the gas-phase dissociation PtCl2(PMe3) → PtCl2 + PMe3
functional: ωB97M-V//ωB97X-D3(BJ)
remark: not checked against measurements
D_0: 3.03 eV